Calculated properties

Crystal & System & Functional & Remark & Result \\
\hline
bare Mo(110) & reaction [C7H5O2]* + MoO2Cl2 → Cl* + [C7H5O2]MoO2Cl* at a full inhibitor layer of benzoic acid (bound by PhCOOH → C7H5O2* + ½ H2; 2.0 per nm²), 1.54 nm² cell, gas at 10 Pa & transition-state theory on r2SCAN+rVV10 & not checked against measurements; a lower path may exist; from a constrained structure, not a true saddle; the top may be a constrained point on the way into the layer; with estimated vibrations & Arrhenius activation energy for reaction from the adsorbed state (400 °C) 1.89 eV; log10 of the forward prefactor in s⁻¹ at 400 °C, with the adsorbed state as the initial state 13.2; log10 of the surface reaction rate constant relative to the adsorbed state, k in s⁻¹, T = 400 °C -0.9; log10 of the reverse rate constant in s⁻¹ at 400 °C 9.4; log₁₀ of the forward reaction rate per surface site (s⁻¹) at 400 °C, back reaction ignored -0.9 \\
amorphous HfO2 with 6.7 OH/nm² & reaction C2H5* + H2O → C2H6O + H* at a full inhibitor layer of iodoethane (bound by EtI → C2H5* + I*; 1.7 per nm²), lateral cell area 1.19 nm², under 10 Pa of gas & transition-state theory on rev-vdW-DF2//r2SCAN+rVV10 & r2SCAN+rVV10 missed its lab check on layers' densities and losses; one patch of a glass that a learned potential made & Arrhenius activation energy for reaction from the adsorbed state (250 °C) 1.76 eV; log10 of the surface reaction rate constant relative to the adsorbed state, k in s⁻¹, T = 250 °C -4.5; log10 of the reverse rate constant in s⁻¹ at 250 °C -4.1; log10 of the reactive sticking coefficient at 250 °C -15.1 \\